Simulation summary

PBE run on SiGe (space group #187), Mg atom occupying a Si lattice site (Mg_Si) (next to 4 Si), 1 in 16 finished: a-axis lattice constant = 3.962 Å, lattice parameter c = 13.21 Å, doped-site bond distance d_avg, averaged over the 4 nearest neighbours = 2.585 Å, atomic volume change ΔΩ/Ω0 = 1.711 %